According to r2SCAN+rVV10, CoIrPt2Te6 (Pmn21) has a ΔEf of -0.29 eV per atom. According to DFT-HSE06, O5RhSc2 (C2/c) has a net magnetization of 0.00 μB/atom. At the DFT-r2SCAN level, ScIn4N5 (R3m) shows a ΔEf of -0.42 eV per atom. At the DFT-r2SCAN level, CuO2Pd (Pmm2) shows a crystallographic density Dx of 7.20 g/cm³, a cohesion energy of 4.10 eV per atom and an electronic density of states at the Fermi level N(EF) of 0.213 per eV per atom.